Simulation summary

We ran r2SCAN meta-GGA on OScY₂Zn (space group P4/mmm) and found that its absorption of a small sphere in water (400 to 700 nm) is 20 μm²/μm³ and its absorption of a small sphere in water (700 to 1350 nm) is 4.4 μm²/μm³. When Al₄CuLa₂Rh₃ (space group P4̄m2) is calculated with r2SCAN meta-GGA, the absorption of a small sphere in water (400 to 700 nm) is 19 μm²/μm³ and the absorption of a small sphere in water (700 to 1350 nm) is 5.4 μm²/μm³. When ErSiTi (space group P4/nmm) is calculated with r2SCAN meta-GGA, the absorption of a small sphere in water (400 to 700 nm) is 14 μm²/μm³ and the absorption of a small sphere in water (700 to 1350 nm) is 5.7 μm²/μm³. We ran r2SCAN meta-GGA on ordered Hf₀.₉₃₇₅Zr₀.₀₆₂₅ (space group P6̄m2) and found that its absorption of a small sphere in water (400 to 700 nm) is 11 μm²/μm³ and its absorption of a small sphere in water (700 to 1350 nm) is 4.5 μm²/μm³.